DFT results

compound & space group & system & method & remark & result & measured \\
\hline
Al3AgY4 & - & thin film exposing the (110) face, with a thickness of about 10 Å & HISS & - & N(E) within ~0.2 eV of EF 0.465 states/eV per atom & - \\
Ga3InTe3Se & Cm & - & PET-OMat-S+D3(BJ) (machine-learned potential) & - & cell volume per atom 29.8 Å^3/atom & - \\
NiRu(11-20) surface & P3m1 & 5.3 Å slab & PBEsol & - & magnetization M 0.22 μ_B/atom & - \\
ZrCrAlC & P-6m2 & - & r²SCAN & doubtful: it includes the strain energy of another functional's geometry & E_form -0.35 eV/atom & - \\
Zn2PbCs2S4 & C2/m & - & HSE03+SOC & - & calculated band gap 1.96 eV & - \\
Sn4TiS5Se5 & P3m1 & P dopant on a Se site (site 3 of 5), 1 in every 15 substituted & r2SCAN+D3(BJ) & - & a-axis length 3.691 angstrom; lattice constant c 29.97 angstrom; average bond length at the dopant site (3 nearest neighbors) 2.589 angstrom; relative change in mean atomic volume -1.194 % & - \\
Ga2Pt4Sr(001) surface & P42/mnm & 4.0 Å slab & HSE06 & - & N(E) within ~0.2 eV of EF 0.418 states/eV per atom & - \\
KHS(11-20) surface & R3m & 12.3 Å slab & mBEEF & - & valence band maximum below the vacuum level 5.23 eV & - \\
ZnBr2(110) surface & I-42d & 8.2 Å slab & LDA & - & conduction band minimum below the vacuum level 4.00 eV & - \\
ZnNiCoGe & F-43m & neutral Zn-site vacancy, 32-atom supercell & PBEsol+DMFT & - & highest long-lived on-site d-electron moment in the paramagnetic (PM) phase 0.394 μB; instantaneous d-shell moment (maximum over sites) 1.399 μB & - \\
RhK2F6 & P-3m1 & - & r²SCAN & - & E_form -2.46 eV/atom & - \\
NiPd2Sc3(10-10) surface & P-3m1 & 11.8 Å slab & r²SCAN & - & electron work function 3.32 eV & - \\
HfCu2Se3 & P21/m & - & PBEsol & - & E_form -0.71 eV/atom & - \\
RuRh8 & I4/mmm & (100) surface, 16.0 Å film & PBEsol & - & electron work function 4.66 eV & - \\
Cu5PtSc6 & Cmmm & neutral Pt-on-Cu antisite defect (site 1 of 3), 36-atom supercell & PBEsol & - & N(E) within ~0.4 eV of EF 0.733 states/eV per atom & - \\
V2NiO6 & Amm2 & W dopant on a vanadium site (7-fold site), 1 in every 8 substituted & r²SCAN & doubtful: the moment doesn't fit the electron count, so bands are partly filled on this k-mesh & net spin magnetisation per cell 8.896 μB; maximum local spin moment 1.668 μB & - \\
Ni3Sn2Sb2 & Cm & (010) surface, 8.1 Å film & PBEsol & - & N(E) within ~0.2 eV of EF 0.561 states/eV per atom & - \\
Bi2Ba3 & P-3m1 & - & PBEsol & doubtful & volumetric mass density 6.179 g/cm^3; lattice constant c 7.322 angstrom & - \\
Zn2PdBa & R3m & - & r2SCAN+SOC & doubtful: it includes the strain energy of another functional's geometry & E_form -0.46 eV/atom & - \\
CuLi4NCl2(100) surface & Immm & 3.6 Å slab & MACE-MPA-0+D3(BJ) (machine-learned potential) & - & E_surf 1.00 J/m² & - \\
InCuLu & P-62m & - & MACE-MPA-0 (machine-learned potential) & without LO-TO splitting & highest optical phonon frequency at Γ 176 cm⁻¹ & - \\
PtLa6Se5(010) surface & C2/m & 12.8 Å slab & r2SCAN+SOC & - & N(E) within ~0.2 eV of EF 0.627 states/eV per atom & - \\
Al3GaP3As(11-20) surface & P3m1 & 5.8 Å slab & TM & - & conduction band minimum below the vacuum level 4.49 eV & - \\
CsCl-type CaHg & Pm-3m & (110) surface, 15.8 Å film & rev-vdW-DF2 & - & calculated band gap 0.00 eV & bulk CaHg (B2 (CsCl type), Pm-3m): band gap 0 eV (a metal, no gap) \\